DFT results

Ba2CaWO6 (Fm-3m), (110) surface, 8.9 Å film
functional: DFT-HSE06
specific surface energy: 1.01 J/m^2

Pd3Pt4(100) surface (Immm, No. 71), 5.5-Å-thick slab
functional: EAM (force field)
specific surface energy: 2.21 J/m^2

Mo4VTa5(110) surface (P4/mmm, No. 123), 6.8-Å-thick slab
functional: DFT-PBEsol
specific surface energy: 2.97 J/m^2

Rh3V2(110) surface (Immm, No. 71), 4.3-Å-thick slab
functional: PET-OMAD-S (machine-learned potential)
specific surface energy: 2.03 J/m^2

CsBC2F8 (P21/m), (010) surface, 3.8 Å film
functional: DFT-PBEsol
specific surface energy: 0.08 J/m^2

MnNaRb2F6(100) surface (I4/mmm, No. 139), 11.7-Å-thick slab
functional: DFT-PBEsol
specific surface energy: 0.38 J/m^2

ScLuLa2O6(11-20) surface (P-6m2, No. 187), 7.5-Å-thick slab
functional: DFT-r2SCAN
specific surface energy: 1.05 J/m^2

Ga2PdRu(110) surface (P4/mmm, No. 123), 6.5-Å-thick slab
functional: HSEsol
remark: doubtful: it includes the strain energy of another functional's geometry
specific surface energy: 1.75 J/m^2

CuAu2Te4 (C2/m), (110) surface, 7.9 Å film
functional: PET-OMAD-S (machine-learned potential)
specific surface energy: 0.44 J/m^2

Al3Ir(110) surface (Pnma, No. 62), 7.8-Å-thick slab
functional: DFT-HSE06
remark: doubtful: it includes the strain energy of another functional's geometry
specific surface energy: 1.58 J/m^2

TaZrC2(100) surface (P4/nmm, No. 129), 9.6-Å-thick slab
functional: r²SCAN+SOC
remark: doubtful: it includes the strain energy of another functional's geometry
specific surface energy: 3.32 J/m^2

Ag3MnSe4(100) surface (I-42m, No. 121), 8.8-Å-thick slab
functional: DFT-PBEsol
specific surface energy: 0.23 J/m^2

GaRu4Y5(110) surface (P4/mmm, No. 123), 9.6-Å-thick slab
functional: PET-OMAD-S (machine-learned potential)
specific surface energy: 1.45 J/m^2

ZnAcPO(100) surface (P4/nmm, No. 129), 6.1-Å-thick slab
functional: HISS
remark: doubtful: it includes the strain energy of another functional's geometry
specific surface energy: 1.03 J/m^2

α-PdTi(100) surface, 9.1-Å-thick slab
functional: PET-OMat-S (machine-learned potential)
specific surface energy: 1.59 J/m^2

YNaSSe(11-20) surface (R3m, No. 160), 8.0-Å-thick slab
functional: r²SCAN+D3(BJ)-ATM
specific surface energy: 0.94 J/m^2